According to DFT-PBEsol, LaCo2B2 (I4/mmm, no. 139) (-1% biaxial strain in the (001) plane) (remark: without LO-TO splitting) has a highest zone-center phonon of 625 cm-1.